{"compound": "second transition state in the aqueous cleavage of the B-O bond of [B(OH)F2-OSiH3]⁻ (a cluster model of borosilicate glass) by OH⁻", "system": "3 further explicit waters, etchant at 1 mol/L, dissociative path; at this point: B-O forms and H transfer", "method": "B3LYP-D4/C-PCM", "remark": "continuum solvation is poor at so high a charge", "B–O_LG distance (LG: leaving group) [Å]": 3.820, "magnitude of the unstable-mode frequency [1/cm]": 173, "B-O distance (forming bond) [Å]": 2.048, "angle between the incoming and leaving groups at the reaction center [deg]": 39}
{"compound": "gaseous [B(OtBu)3]2", "method": "PBE0-D3(BJ)", "coordination bond length B-O, central atom to ligand [Å]": 1.365, "IAO partial charge of the central B atom [e]": 0.64, "q_Bader(B), central atom [e]": 2.38, "M–M distance, where M is the central atom [Å]": 4.775}
{"compound": "second transition state in the aqueous cleavage of the B-O bond of B(OH)2-OSi(OH)3 (a cluster model of borosilicate glass) by water (helped by H2PO4⁻)", "system": "3 further explicit waters, etchant at 1 mol/L, associative path; at this point: H transfer", "method": "B3LYP-D4/C-PCM", "B–O_LG distance (LG: leaving group) [Å]": 1.454, "magnitude of the unstable-mode frequency [1/cm]": 667}
{"compound": "the transition state of the gas-phase ligand exchange Co(acac)2 + BH3 → CoH(acac) + BH2OC(CH3)(CHC(CH3)(O))", "system": "quartet path, step 1 of 2; acac: acetylacetonate", "method": "ωB97X-D3(BJ)", "separation of the boron and oxygen atoms between which the reaction forms a bond [Å]": 1.57, "Mayer bond order of the new B–O bond made by the reaction": 0.52}
{"compound": "intermediate in the aqueous cleavage of the B-O bond of [B(OH)3-OSiH3]⁻ (a cluster model of borosilicate glass) by water (helped by H3PO4)", "system": "3 further explicit waters, etchant at 1 mol/L, dissociative path; at this point: with the bond broken and nothing in its place", "method": "B3LYP-D4/C-PCM", "B–O_LG distance (LG: leaving group) [Å]": 5.013}
{"compound": "first transition state in the aqueous cleavage of the B-O bond of BF2-OSi(OH)3 (a cluster model of borosilicate glass) by HF with H3O⁺", "system": "3 further explicit waters, etchant at 1 mol/L, its parts already together, associative path; at this point: B-F forms and H transfer", "method": "B3LYP-D4/C-PCM", "B–O_LG distance (LG: leaving group) [Å]": 1.347, "magnitude of the unstable-mode frequency [1/cm]": 46, "B-F distance (forming bond) [Å]": 2.301, "angle between the incoming and leaving groups at the reaction center [deg]": 98}
{"compound": "product complex of the gas-phase ligand exchange Rh(acac)3 + BH3 → RhH(acac)2 + BH2OC(CH3)(CHC(CH3)(O))", "system": "singlet; acac: acetylacetonate", "method": "ωB97X-D3(BJ)", "separation of the boron and oxygen atoms between which the reaction forms a bond [Å]": 1.53, "Mayer bond order of the new B–O bond made by the reaction": 1.57}
{"compound": "second transition state in the aqueous cleavage of the B-O bond of B(OH)F-OSi(OH)3 (a cluster model of borosilicate glass) by HF2⁻", "system": "3 further explicit waters, etchant at 1 mol/L, associative path; at this point: B-O breaks and 2 H transfers", "method": "B3LYP-D4/C-PCM", "B–O_LG distance (LG: leaving group) [Å]": 2.134, "magnitude of the unstable-mode frequency [1/cm]": 107}
{"compound": "the transition state of the gas-phase ligand exchange Cu(dmap)2 + BH3 → CuH(dmap) + BH2OCH(CH2N(CH3)2)(CH3)", "system": "doublet path, step 1 of 2; dmap: 1-dimethylamino-2-propoxide", "method": "ωB97X-D3(BJ)", "separation of the boron and oxygen atoms between which the reaction forms a bond [Å]": 1.52, "Mayer bond order of the new B–O bond made by the reaction": 0.73}
{"compound": "gaseous B(OH)3", "system": "name: trihydroxyborane", "method": "ωB97X-D3(BJ)", "central atom–ligand distance d(B–O) [Å]": 1.372, "angle between two B–O bonds [deg]": 120}
{"compound": "first transition state in the aqueous cleavage of the B-O bond of B(OH)2-OSi(OH)3 (a cluster model of borosilicate glass) by H3PO4", "system": "3 further explicit waters, etchant at 1 mol/L, associative path; at this point: B-O forms", "method": "B3LYP-D4/C-PCM", "B–O_LG distance (LG: leaving group) [Å]": 1.400, "magnitude of the unstable-mode frequency [1/cm]": 209, "B-O distance (forming bond) [Å]": 1.972, "angle between the incoming and leaving groups at the reaction center [deg]": 100}
{"compound": "the second intermediate in the aqueous cleavage of the B-O bond of B(OH)2-OSi(OH)3 (a cluster model of borosilicate glass) by H2F3⁻", "system": "3 further explicit waters, etchant at 1 mol/L, associative path; at this point: adduct", "method": "B3LYP-D4/C-PCM", "B–O_LG distance (LG: leaving group) [Å]": 1.600, "new B–F bond length [Å]": 1.411, "angle between the newly formed bond and the leaving-group bond [deg]": 103}
{"compound": "second transition state in the aqueous cleavage of the B-O bond of [B(OH)2F-OSiH3]⁻ (a cluster model of borosilicate glass) by OH⁻", "system": "3 further explicit waters, etchant at 1 mol/L, dissociative path; at this point: B-O forms and 2 H transfers", "method": "B3LYP-D4/C-PCM", "remark": "continuum solvation is poor at so high a charge", "B–O_LG distance (LG: leaving group) [Å]": 3.756, "magnitude of the unstable-mode frequency [1/cm]": 248, "B-O distance (forming bond) [Å]": 1.994, "angle between the incoming and leaving groups at the reaction center [deg]": 40}
{"compound": "aqueous [B(OH)2(OOH)-OH]⁻", "system": "before any attack on the bond shown by the dash", "method": "B3LYP-D4/C-PCM", "B–O_LG distance (LG: leaving group) [Å]": 1.461}
{"compound": "first intermediate in the aqueous cleavage of the B-O bond of B(OH)2-OSi(OH)3 (a cluster model of borosilicate glass) by water (helped by NH4⁺)", "system": "3 further explicit waters, etchant at 1 mol/L, associative path; at this point: adduct", "method": "B3LYP-D4/C-PCM", "B–O_LG distance (LG: leaving group) [Å]": 1.445}
{"compound": "intermediate in the aqueous cleavage of the B-O bond of [B(OH)3-OH]⁻ by H2O2 (keeping its O-O bond)", "system": "3 further explicit waters, etchant at 1 mol/L, dissociative path; at this point: with the bond broken and nothing in its place", "method": "B3LYP-D4/C-PCM", "B–O_LG distance (LG: leaving group) [Å]": 5.149}